Calculated properties

With r2SCAN+rVV10, we obtain for GaInSe2Te monolayer (α-In2Se3 type, Se-Ga-Te-In-Se bottom to top) (the polar form is the one with its fourfold metal below, lowest form kept from a search in a 1×1 cell, on the polar form's lattice, space group P3m1) (remark: not checked against measurements; rough, as the gap is nearly or fully closed; the gap closes away from the polar form, so it's sensitive to the k-mesh; only roughly relaxed, and may have returned to the polar or another known form) a total-energy difference E − E(polar) of -3.00 meV per 5-atom cell.
With r2SCAN, we obtain for monolayer Al2S2Se in the α-In2Se3 structure with atomic sequence S–Al–Se–Al–S from bottom to top (in a form with sixfold metals and the middle anion centred (AbCaB), on its own relaxed lattice) (remark: not checked against measurements) a total-energy difference E − E(polar) of 95.24 meV per 5-atom cell.
With LDA, we obtain for AlGaSeTe2 monolayer (α-In2Se3 type, Te-Al-Se-Ga-Te bottom to top) (the polar form is the one with its fourfold metal below, in a form with sixfold metals and the middle anion off-centre, on its own relaxed lattice) (remark: not checked against measurements; the gap closes away from the polar form, so it's sensitive to the k-mesh; the polar form is unstable) a total-energy difference E − E(polar) of -15.13 meV per 5-atom cell.
Calculations on monolayer Ga2S2Se in the α-In2Se3 structure with atomic sequence S–Ga–Se–Ga–S from bottom to top (in a form with sixfold metals and the middle anion centred (AbCaB), on its own relaxed lattice) with LDA (remark: not checked against measurements; the gap closes away from the polar form, so it's sensitive to the k-mesh) yield a total-energy difference E − E(polar) of 161.24 meV per 5-atom cell.
With r2SCAN, we obtain for AlGaTe3 monolayer, α-In2Se3 structure, tellurium-aluminum-tellurium-gallium-tellurium from the bottom (the polar form is the one with its fourfold metal below, in a form with sixfold metals and the middle anion off-centre, on its own relaxed lattice) (remark: not checked against measurements; the gap closes away from the polar form, so it's sensitive to the k-mesh; the polar form is unstable) a total-energy difference E − E(polar) of 10.75 meV per 5-atom cell.
With r2SCAN+rVV10, we obtain for an α-In2Se3-type monolayer of Ga2SeTe2 (Te-Ga-Se-Ga-Te from the bottom) (in a form that is polar, but stacked as AbBaC, on the polar form's lattice) (remark: not checked against measurements; the gap closes away from the polar form, so it's sensitive to the k-mesh; the polar form has no barrier to reversal) a total-energy difference E − E(polar) of 20.40 meV per 5-atom cell.
With LDA, we obtain for 1L-Al2Se3 (α-In2Se3 type) (in a form with sixfold metals and the middle anion off-centre, on the polar form's lattice) (remark: not checked against measurements) a total-energy difference E − E(polar) of 29.33 meV per 5-atom cell.
With HSE06 on r2SCAN+rVV10 geometries, we obtain for GaInSSe2 monolayer (α-In2Se3 type, Se-Ga-S-In-Se bottom to top) (reversed state with the fourfold cation uppermost, in-plane lattice held at the polar value, polar state having the fourfold cation beneath) (remark: not checked against measurements) a total-energy difference E − E(polar) of 552.20 meV per 5-atom cell and an electrostatic potential offset of the upper vacuum from the lower vacuum of 1.280 V.
Calculations on monolayer Al2SeTe2 in the α-In2Se3 structure with atomic sequence Te–Al–Se–Al–Te from bottom to top (in a form that is polar, but stacked as AbBaC, on its own relaxed lattice) with PBEsol (remark: not checked against measurements; the gap closes away from the polar form, so it's sensitive to the k-mesh) yield a total-energy difference E − E(polar) of 18.13 meV per 5-atom cell.
With HSE06 on r2SCAN+rVV10 geometries, we obtain for an α-In2Se3-type monolayer of In2SeTe2 (Se-In-Te-In-Te from the bottom) (the polar form is the one with its fourfold metal below, in a form with sixfold metals and the middle anion centred (AbCaB), on the polar form's lattice) (remark: not checked against measurements) a total-energy difference E − E(polar) of 209.98 meV per 5-atom cell.
With PBEsol, we obtain for an α-In2Se3-type Ga2Se2Te monolayer ordered Se-Ga-Se-Ga-Te upward (reversed state with the fourfold cation uppermost, in-plane lattice held at the polar value, polar state having the fourfold cation beneath) (remark: not checked against measurements; the gap closes away from the polar form, so it's sensitive to the k-mesh) a total-energy difference E − E(polar) of 28.30 meV per 5-atom cell.
With PBEsol, we obtain for an α-In2Se3-type monolayer of AlInSeTe2 (Te-Al-Se-In-Te from the bottom) (the polar form is the one with its fourfold metal below, in a form that is polar, but stacked as AbBaC, on the polar form's lattice) (remark: not checked against measurements; the gap closes away from the polar form, so it's sensitive to the k-mesh) a total-energy difference E − E(polar) of 13.08 meV per 5-atom cell.
Calculations on AlInS3 monolayer, α-In2Se3 structure, sulfur-aluminum-sulfur-indium-sulfur from the bottom (reversed state with the fourfold cation uppermost, in-plane lattice held at the polar value, polar state having the fourfold cation beneath) with PBEsol (remark: not checked against measurements) yield a total-energy difference E − E(polar) of 114.20 meV per 5-atom cell and an electrostatic potential offset of the upper vacuum from the lower vacuum of 1.691 V.
With r2SCAN, we obtain for an α-In2Se3-type monolayer of In2Se2Te (Se-In-Se-In-Te from the bottom) (the polar form is the one with its fourfold metal below, in a form with sixfold metals and the middle anion centred (AbCaB), on the polar form's lattice) (remark: not checked against measurements) a total-energy difference E − E(polar) of 270.80 meV per 5-atom cell.